Calculated properties

When one added water molecule (whole or as two hydroxyls) in amorphous InGaZnO4 (cooled at 3 K/ps) (at a site beside a void where it rests at charge 0 as two hydroxyls, with O bonded to In at 2.20 Å, In at 2.29 Å, In at 2.44 Å, and O bonded to Ga at 1.91 Å, Zn at 1.98 Å, Fermi level at the conduction band minimum, against water vapour) is calculated with r2SCAN (remark: a learned potential made the glass; not checked against measurements, and a related check on crystals missed; without dispersion; one site in one model), the formation energy at charge 0 is -1.25 eV.

When ZrAl in Cmcm, orthorhombic (stoichiometric composition) is calculated with RPBE + transition-state theory with r2SCAN vibrations (remark: the same calculation in r2SCAN missed its lab check on diffusion in compounds; a lower path may exist), the activation energy for net-transport (not tracer) diffusion of Al along the b axis at 300 °C is 4.03 eV, the log10 of the mass-transport (non-tracer) diffusion coefficient of Al along the b axis in cm²/s at 100 °C is -53.7, the log10 of the mass-transport (non-tracer) diffusion coefficient of Al along the b axis in cm²/s at 300 °C is -34.7 and the log10 of the mass-transport (non-tracer) diffusion coefficient of Al along the b axis in cm²/s at 400 °C is -29.5.

We ran optB88-vdW//rev-vdW-DF2 on the reaction Mo(NH2)F* → Mo(NH2)* + F* on Mo/N-terminated β-Mo2N(001) (remark: the same calculation in rev-vdW-DF2 missed its lab check; the program warned about an electronic state) and found that its ETS − EIS, with the adsorbed reactant as initial state is 1.13 eV.

When an H atom (neighbours Zn at 1.67 Å (which has 4 O), Zn at 1.71 Å (4 O); nearest O at 2.35 and 2.45 Å) at interstitial H (charge 0; as H on metal; nearest metals Zn at 1.7 Å, Zn at 1.7 Å, Ga at 2.7 Å, Zn at 3.1 Å and In at 3.2 Å) in amorphous oxide with a metal composition of In:Ga:Zn = 1:1:2 is calculated with LAK on r2SCAN geometries (remark: a learned potential made the glass; the structure isn't a minimum in HSE06; this form is never the stable one in HSE06), the ¹H isotropic hyperfine parameter a is 551 MHz, the ¹H hyperfine coupling tensor principal component (smallest in magnitude) is 550 MHz, the A_mid(¹H) (hyperfine principal value of intermediate magnitude) is 551 MHz and the largest-magnitude principal value of the ¹H hyperfine tensor is 552 MHz.

When an ordered monolayer of the phosphonic acid C4H11O3P (R-PO(OH)2 → RPO3H* + ½ H2, R = butyl) on bare TiN(100) is calculated with BEEF-vdW on rev-vdW-DF2 geometries (remark: not checked against measurements; a small difference, which magnifies errors), the differential reaction energy per molecule from 3.20 to 3.74 molecules/nm² (negative = favorable) is -2.1 eV and the differential reaction energy per molecule from 3.74 to 4.48 molecules/nm² (negative = favorable) is -3.0 eV.

When SiO* → O* + Si* on Rh(111) is calculated with harmonic transition-state theory on RPBE//rev-vdW-DF2, the log10 of the forward rate coefficient in s⁻¹ at 200 °C is -2.4, the log10 of the forward rate coefficient in s⁻¹ at 300 °C is 0.2, the log10 of the forward rate coefficient in s⁻¹ at 400 °C is 2.0, the 300 °C reverse rate constant per site at unit coverages, log10(k/s⁻¹) is 7.1 and the base-10 logarithm of the reactive sticking coefficient at 300 °C is 0.0.

When the gas-phase dissociation ScH(vinyl)2⁺ (rearranged) → ScH(vinyl) + C2H3⁺ is calculated with ωB97M-V//ωB97X-D3(BJ) (remark: not checked against measurements), the ΔE_diss(0 K) is 6.15 eV.

We ran r2SCAN+rVV10//rev-vdW-DF2 on Al(CH3CH(CH2)CH3)2(EtCp) adsorbed on Al/Ir-terminated IrAl(110) (remark: the same calculation in rev-vdW-DF2 missed its lab check on binding energies) and found that its adsorption Gibbs free energy ΔG_ads(T, p) at T = 200 °C and p = 10 Pa, harmonic approximation is -2.29 eV, its adsorption Gibbs free energy ΔG_ads(T, p) at T = 300 °C and p = 10 Pa, harmonic approximation is -1.92 eV and its adsorption Gibbs free energy ΔG_ads(T, p) at T = 400 °C and p = 10 Pa, harmonic approximation is -1.56 eV.

We ran CCSD(T)//ωB97X-D3(BJ) on the gas-phase ion-pair dissociation e⁻ + POBr2 → PBr2⁺ + O⁻ + e⁻ (remark: not checked against measurements) and found that its thermochemical threshold at 0 K is 11.82 eV.

We ran CCSD(T)//ωB97X-D3(BJ) on gaseous CuCl(CO) (name: carbonylchlorocopper) (remark: not checked against measurements) and found that its vertical IP is 10.19 eV, its IE_ad is 10.24 eV, its electron affinity (vertical) is 0.31 eV, its EA_ad is 0.56 eV and its first VDE of the corresponding monoanion is 0.95 eV.

When the reaction Ru(acac)2(CO)2(g) + 2 BH3(g) → Ru(s) + 2 BH2OC(CH3)(CHC(CH3)(O))(g) + 1/4 Hacac(g) + 3/4 CO2(g) (Hacac: acetylacetone (enol), acac: acetylacetonate) is calculated with ωB97M-V with measured sublimation enthalpies (remark: this method missed its lab check), the ΔH_298K for the reaction is -4.63 eV.

We ran r2SCAN+rVV10 on an unsupported 8-cation-layer ZrO2 (110) slab cleaved from the monoclinic P21/c phase (peroxide-type oxygen adsorption on both sides, 3 O per side per 39 Å² cell) (remark: not checked against measurements) and found that its interlayer separation Δz between cation planes 1 and 2 (plane 1 at the surface, two-face average) is 1.395 Å, its interlayer separation Δz between cation planes 2 and 3 (plane 1 at the surface, two-face average) is 2.175 Å, its interlayer separation Δz between cation planes 3 and 4 (plane 1 at the surface, two-face average) is 1.508 Å and its interlayer separation Δz between cation planes 4 and 5 (plane 1 at the surface, two-face average) is 2.131 Å.